Simulation summary

Task: estimate the HSE06 on r2SCAN+rVV10 geometries result for a suspended 6-cation-layer-thick TiO2 membrane cut parallel to the (101) plane of anatase (I41/amd) (bare) (remark: not checked against measurements; these methods wrongly put other TiO2 phases below rutile).
Answer: energy above the bulk P42/mnm rutile phase 29.5 meV per cation and E_rel of the parent bulk (ref. bulk rutile, P42/mnm) -91.7 meV per cation